Calculated properties

amorphous InGaZnO4, Ga atom (bonded to 4 O; 3.63 Å from the defect) at an O vacancy (charge 0; the missing O was bonded to 1 Ga and 3 Zn; nearest metals Ga at 1.5 Å, Zn at 1.5 Å, Zn at 2.6 Å, Zn at 2.7 Å and Ga at 3.6 Å) by HSE06 on r²SCAN geometries (remark: such values missed their lab check; a learned potential made the glass) → quadrupole coupling C_Q of ⁷¹Ga -24.6 MHz